Computed values

With hybrid DFT (HSE06), we obtain for Fe2CoNiGe8 (space group Immm) (remark: doubtful) an energy of mixing from FeCoGe4 and FeNiGe4 in the Cmmm structure of 13.91 meV/atom.